Computed values

1. monoclinic As2Bi4GaIn5 in C2: PET-OMat-S (machine-learned potential) formation energy -0.04 eV per atom
2. orthorhombic At2H4KLi5 in C222: HSE06 formation energy -0.64 eV per atom
3. cubic MnRuTi2 in Fm-3m: PET-OMat-S (machine-learned potential) formation energy -0.51 eV per atom
4. orthorhombic AlGa2NSb2 in Imm2: LAK (remark: doubtful: it includes the strain energy of another functional's geometry) formation energy -0.15 eV per atom
5. rhombohedral B2CdO6Si in R-3: RPA@r2SCAN formation energy -2.48 eV per atom
6. YLu3Sb2Se2 in Cm: r2SCAN formation energy -1.56 eV per atom
7. Ba2Sr2AsSbCl2 in P2/m: HSE06 formation energy -1.78 eV per atom
8. AlPbTe3 in P-31m: r2SCAN+rVV10 formation energy -0.19 eV per atom